Within HSE06 + one-dimensional multiphonon theory, Al on Si's site next to C on Si's site in α-quartz SiO2 (P3221) (net spin 2 μB at charge +1 and 1 μB at charge 0) (remark: from an extrapolated curve; near or past the s-wave limit, so it only shows fast capture; such values missed their lab check badly, and real capture can be far faster) is found to have a direct multiphonon capture cross-section at 300 K (hole capture at charge 0) of 1.1e-14 cm², a direct multiphonon capture cross-section at 150 K (hole capture at charge 0) of 1.5e-14 cm², a direct multiphonon capture cross-section at 450 K (hole capture at charge 0) of 9.2e-15 cm², a direct multiphonon capture coefficient at 300 K (hole capture at charge 0) of 6.2e-08 cm³/s and an activation energy of the capture cross-section near 300 K (hole capture at charge 0) of -0.01 eV.
Within PBEsol ΔSCF on r²SCAN+rVV10 geometries, a C atom (bonded to 3 H and N; C-N 1.49 Å) of intact adsorbed Zr(NEtMe)4 on bare β-Si3N4(0001) (coverage 0.67 per nm²) (remark: its lab check passed, but had no case like this; the surface is metastable, as it has a lower form; partly dissociated, with a bond stretched by over 18%) is found to have a core-level C 1s binding energy (from the vacuum level of the adsorbate-free surface, calibrated to one measured line) of 290.43 eV.
The C vacancy at the C core of the 90° Shockley partial in SiC (F-43m) (Burgers vector 1/6⟨112⟩, line along ⟨110⟩, glide plane (111), core structure: glide set, with the double-period reconstruction, one defect per 12.3 Å of line) was studied in r²SCAN, where its distance of its best site from the core's centre (charge 0) equals 0.7 Å and its excess Voronoi volume of its best site in the clean core (charge 0) equals -5.6 %.
Within ωB97X-D3(BJ), the gas-phase abstraction pathway from RhCl3 + GeH3 to RhCl2 + GeH3Cl is found to have a Hirshfeld charge on the Rh in the first product of 0.49 e, a Ge-Cl distance (new bond in the second product) of 2.15 Å, a Ge-Cl Mayer bond order (new bond in the second product) of 1.01 and a Hirshfeld charge on the Ge in the second product of 0.33 e.
An H on metal at an O vacancy holding two H (charge 0) in amorphous In-Ga-Zn-O (In:Ga:Zn = 1:3:6) was studied in HSE06 on r²SCAN geometries (remark: such values missed their lab check, which had only other elements; a learned potential made the glass; some sites include a lasting rearrangement of the glass), where its size of the quadrupole coupling C_Q of ²H (mean over the 4 sites where it's bonded to 2 Zn) equals 0.061 MHz.
Within PW6B95-D3(BJ)//ωB97X-D3(BJ) (ωB97X-V for some structures), the product complex of the gas-phase ligand exchange Ru(acac)2(CO)2 + BH3 → RuH(acac)(CO)2 + BH2OC(CH3)(CHC(CH3)(O)) (singlet; acac: acetylacetonate) (remark: not checked against measurements) is found to have an enthalpy at 298 K relative to the separated reactants of -185.8 kJ/mol.
The complex formed by Lu incorporated on the Hf sublattice and Ta incorporated on the Hf sublattice in m-hafnium(IV) oxide (in its lowest form at each charge) was studied in HSE (remark: the supercell may bias an open shell's anisotropy; not checked against measurements), where its change in formation energy at a hydrostatic volume change of -1.5% (charge +1, Fermi level at the valence band top) equals 22 meV, its change in formation energy at a hydrostatic volume change of +1.5% (charge +1, Fermi level at the valence band top) equals -46 meV, its change in formation energy at -2% biaxial strain in the (001) plane (charge +1, Fermi level at the valence band top) equals 9 meV, its change in formation energy at +2% biaxial strain in the (001) plane (charge +1, Fermi level at the valence band top) equals -89 meV, its change in formation energy at -1% strain under uniaxial stress along [100] (charge +1, Fermi level at the valence band top) equals -2 meV and its change in formation energy at +1% strain under uniaxial stress along [100] (charge +1, Fermi level at the valence band top) equals -8 meV.
Within r²SCAN with semicore states, a Zn atom (bonded to 5 O at 2.04 to 2.25 Å) in amorphous oxide of In and Zn in the atomic ratio 1:2 (defect-free, quenched sample 7) (remark: such values missed their lab check; a learned potential made the glass) is found to have a quadrupole coupling C_Q of ⁶⁷Zn of 14.7 MHz.
Mo(PF3)6 on H-precovered Mo(110) (4.6 H/nm²) (1.75 nm² cell) was studied in rev-vdW-DF2 (remark: this method missed its lab check on clean surfaces; a ligand is bound by another atom than usual; it binds differently on the clean surface), where its change in adsorption energy from the clean surface (positive if weaker) equals -0.22 eV.
Within HSE06 on r²SCAN geometries, 4H-SiC (space group P6₃mc) with 1.56% of the C atoms replaced by Cd (7.6×10²⁰ cm⁻³) (periodic array of neutral dopants, site beside 4 Si (hexagonal), at the undoped r2SCAN lattice, site symmetry 3m, no spin-orbit coupling) (remark: not checked against measurements) is found to have a theoretical mean energy of the third-lowest minority-spin impurity band in the gap (above the valence band edge) of 3.10 eV, a theoretical bottom of the third-lowest minority-spin impurity band in the gap (above the valence band edge) of 3.07 eV, a theoretical top of the third-lowest minority-spin impurity band in the gap (above the valence band edge) of 3.19 eV, a filling of the third-lowest minority-spin impurity band in the gap of 0.0 %, a share on Cd of the third-lowest minority-spin impurity band in the gap of 28 % and a share on Cd's neighbors of the third-lowest minority-spin impurity band in the gap of 29 %.
The complex formed by B incorporated on the Si sublattice and P incorporated on the Si sublattice in sinoite (disilicon dinitride oxide) (charge +1, spin 1/2, about C1 symmetry, nucleus: N with 3 Si at 1.70 to 1.75 Å, 2.74 Å from the atom with the most spin) was studied in r²SCAN on HSE06 geometries (remark: not fully relaxed), where its quadrupole coupling eQVzz/h of ¹⁴N equals -1.89 MHz and its net spin on the atom (in its Voronoi cell) equals 0.052 electrons.
Os incorporated on the Al sublattice in wurtzite aluminium nitride (charge 0, spin 1/2, about Cs symmetry, nucleus: Os with 4 N at 2.00 to 2.14 Å, part of the defect and with the most spin) was studied in HSE (remark: transition-metal guests' couplings missed their lab check; much of the isotropic part may be the PAW potential's error; the PAW potential made test molecules' isotropic parts too large; the orbital term is left out, and may be large; the isotropic part lacks core polarization; in a test radical the isotropic part was over 25% off the all-electron value), where its isotropic ¹⁸⁹Os hyperfine coupling a equals -149 MHz.
Within DD-r²SCAN, a substitutional vanadium atom in carbon (Fd-3m) (net spin 0 μB at charge +1 and 1 μB at charge 0) (remark: such values missed their lab check) is found to have a vertical emission energy if radiative (electron capture at charge +1) of 3.40 eV, a vertical photoionization energy (electron release from charge 0) of 4.50 eV, a vertical emission energy if radiative (hole capture at charge 0) of 1.08 eV and a vertical photoionization energy (hole release from charge +1) of 2.19 eV.
Within HISS, Ga_Hf near the a-HfO2/a-InGa3Zn2O8 interface (0.5 Å into the amorphous HfO2 from interface 1, at a site bonded to 6 O) (remark: one site in one model; shallow levels aren't counted) is found to have a stable charge with the Fermi level at the VBM of amorphous InGa3Zn2O8 of 0.00 e and a stable charge with the Fermi level at the CBM of amorphous InGa3Zn2O8 of -1 e.
Si-O bond breaking by aqueous F⁻/NH4⁺ etchant in the Si(CH3)2(OH)-OSiH3 cluster model of low-k carbon-doped oxide (3 further explicit waters, etchant at 1 mol/L, its parts already together, associative path) was studied in LC-ωPBE-D3(BJ)/SMD//B3LYP-D4 (remark: this method missed its lab check), where its Gibbs energy barrier at 25 °C (largest rise from the reactants or any minimum reached first) equals 81.1 kJ/mol and its log10 of the Eyring rate per bond in s⁻¹ (25 °C, 1 mol/L of preassociated etchant) equals -1.4.
Within HSE06 on r²SCAN geometries, a Zn atom (bonded to 5 O; to 4 O without the defect; 3.35 Å from the defect) at an O vacancy holding two H (charge 0; as two H on metals; the missing O was bonded to 2 Ga and 2 Zn; nearest metals Zn at 1.9 Å, Ga at 2.0 Å, Ga at 2.1 Å, Zn at 2.4 Å and Zn at 3.4 Å) in amorphous In-Ga-Zn-O (In:Ga:Zn = 1:3:2) (remark: such values missed their lab check; a learned potential made the glass) is found to have a quadrupole coupling C_Q of ⁶⁷Zn of -24.6 MHz.